KNaAlGaTe4 (I222) by GGA-PBEsol => electron effective mass m* 0.26 m0
ordered AlP₀.₂₅As₀.₇₅ (Amm2) by GGA-PBEsol => electron effective mass m* 0.30 m0
Bi₂Hg₃S₂Cl₈ (C2/m) by r²SCAN+D3(BJ) => electron effective mass m* 1.44 m0
HfPbSi₃O₉ (P-6c2) by GGA-PBEsol => electron effective mass m* 1.59 m0